We ran ωB97X-D3(BJ) on the pre-reactive complex for the oxidative addition reaction RhCl(PF3)2 + Si2H6 → Rh(SiH3)2Cl(PF3)2 in the gas phase (singlet) and found that its molar entropy at 298 K and 1 bar referenced to the isolated reactants is -164.7 J/(mol K), its r_Rh–H (extra reactant–reactant bond) is 1.74 Å, its Mayer bond index of the additional Rh–H bond joining the two reactants is 0.36 and its net Hirshfeld charge on the first reactant moiety is -0.03 e.
We ran ωB97X-D3(BJ) on the reactant complex of the gas-phase protolysis Ni(tmeda)Cl2 + HCOOH → Ni(tmeda)(HCOO)Cl + HCl (triplet; tmeda: tetramethylethylenediamine) and found that its molar entropy at 298 K and 1 bar referenced to the isolated reactants is -174.2 J/(mol K), its net Hirshfeld charge on the first reactant moiety is -0.05 e and its fragment spin population of reactant 1 is 1.96.
We ran ωB97X-D3(BJ) on the reactant complex of the gas-phase reaction Hf(CH3O)(MeCp)2(CH3) + SiH3NHSiH3 → Hf(N(SiH3)2)(CH3O)(MeCp)(CH3) + MeCpH (singlet; second reactant: a molecular model of an imide bridge; surface modeled: silicon nitride; MeCpH: 1-methylcyclopentadiene) and found that its molar entropy at 298 K and 1 bar referenced to the isolated reactants is -179.8 J/(mol K) and its net Hirshfeld charge on the first reactant moiety is 0.10 e.
We ran ωB97X-D3(BJ) on the reactant complex (RC) for the ligand-exchange reaction InF3 + SiH3N(CH3)2 → In(N(CH3)2)F2 + SiH3F in the gas phase (singlet) and found that its molar entropy at 298 K and 1 bar referenced to the isolated reactants is -163.9 J/(mol K) and its net Hirshfeld charge on the first reactant moiety is -0.34 e.